According to BLYP, neutral V_Ca (site 1 of 2) in KCa2O6I (R3) (40-atom cell, from the pure elements) (remark: doubtful: it includes the strain energy of another functional's geometry) has a formation energy of 9.0 eV.